First-principles data

Measurements on unstrained NbC0.5 (alloy, orthorhombic) find a band gap of 0 eV (a metal, no gap). We ran PBE on Nb2C (diniobium carbide) [Pnma] ((001) plane strained biaxially by +2.25%) and found that its calculated bandgap energy is 0.00 eV.
We ran PET-OMAD-S (machine-learned potential) on C4HfSi2Ti [P3m1] ((0001) plane strained biaxially by -1.5%) and found that its strain-induced change in total energy is 5.875 meV atom⁻¹ and its average in-plane stress (tensile positive) is -5.317 GPa.
When a sheet of HfSTe (+2% biaxial strain in its plane) is calculated with PET-MAD-S 1.6 (machine-learned potential) (remark: without LO-TO splitting), the highest-frequency Γ mode without LO–TO splitting is 266 cm-1.
We ran PBE on Ba2O9SrTi3 [Cmmm] (-1.2% strain applied along the [100] axis) and found that its strain-induced change in total energy is 1.651 meV atom⁻¹ and its uniaxial tensile stress (negative in compression) is -3.351 GPa.
When Cd4SSe2Te [Pmm2] (+1.5% strain applied along the [100] axis) is calculated with PBE (remark: doubtful), the hole eff. mass (directional harmonic avg.) is 0.152 m_0.
We ran PBE on Al3Ga5N8 [P3m1] and found that its static dielectric constant ε0 is 10.0.
When CGePb2 [P3m1] is calculated with PBE, the heat of formation is 1.00 eV atom⁻¹.
We ran PBEsol on AuPdSn2 [P-31m] and found that its V/N is 20.9 A^3/atom.
We ran EAM (force field) on Co9Ta2W [R3m] and found that its V/N is 12.2 A^3/atom.
We ran rev-vdW-DF2 on CHfPbSe [P3m1] and found that its mass per unit volume is 8.789 g/cc, its mean nearest-neighbor separation is 2.376 Å, its a is 3.688 Å, its length of lattice vector c is 7.645 Å and its average distance from the Hf site to its 3 nearest neighbors is 2.196 Å.
We ran PBE+U on AlFeLa2O6 [P4/mmm] (P = 12 GPa) and found that its DOS near EF (about ±0.2 eV) is 0.034 states/eV per atom, its electron spin polarization in an energy window around EF is -2.51 % and its largest on-site spin moment is 4.298 Bohr magnetons.
We ran r²SCAN on Ge3Pt4Si [Pm] (+1% biaxial (100) strain at constant perpendicular cell length) and found that its calculated bandgap energy is 0.00 eV.